Calculations on the (010) surface of KNO3 phase IV (Pnma) (5.3 Å film) with HSE06 yield a calculated band gap of 5.5 eV. Calculations on the Mo (110) surface (Im-3m) (film thickness 4.4 Å) with PBEsol yield a mean distance to the nearest neighbour of 2.532 Å, a distance between the film's outermost nuclei of 1.992 Å and a shortest distance between two atoms of 2.532 Å. Calculations on V_As^{0} in AsB2Sb (R3m) (28-atom simulation cell, with respect to the elemental phases) with PBEsol yield a defect formation energy of 5.6 eV. Calculations on zinc cadmium telluride (ZnCdTe2) (P4/mmm) with r2SCAN yield a volume of 26 Å³ per atom. Calculations on Cd3GaGeInO8 (Cm) with LDA yield a density of 6.857 g/cm³, a mean distance to the nearest neighbour of 1.996 Å, a lattice constant a of 17.81 Å, a lattice constant b of 3.150 Å, a lattice constant c of 6.354 Å and a β of the conventional cell of 101.0 °. With PBEsol, we obtain for Ni substituting for Co in TiMoCo (Ima2) (1 in 8) a lattice constant a of 4.788 Å, a lattice constant b of 5.846 Å, a lattice constant c of 5.891 Å, a mean distance from the doped site to its 10 nearest neighbours of 2.498 Å and a change in volume per atom of 0.151 %. With revPBE, we obtain for Al substituting for Ga (site 6 of 6) in Ga6AsSb5 (Cm) (1 in 18) (remark: doubtful: it includes the strain energy of another functional's geometry) a substitution energy of 0.0 eV. Calculations on the HgSeTeZn (11-20) surface (R3m) (film thickness 4.3 Å) with HSE06 yield an electron affinity of 3.4 eV. With LDA, we obtain for the Ni-Cu-Au compound Ni2CuAu5 (P2/m) (remark: doubtful: the average over energy may be far from the value at the Fermi level itself, and can even change the other way) a density of states within about 0.4 eV of the Fermi level of 0.667 states/eV per atom. Calculations on the (100) surface of Pb5S2Se3 (I4/mmm) (8.5 Å film) with PBE (remark: doubtful: it includes the strain energy of another functional's geometry) yield a surface energy of 0.3 J/m². With PBEsol, we obtain for CsRbAgInBr6 (F-43m) a volume of 32 Å³ per atom. Calculations on the B4 MgS (10-10) surface (film thickness 13.9 Å) with LDA yield an electron affinity of 3.4 eV.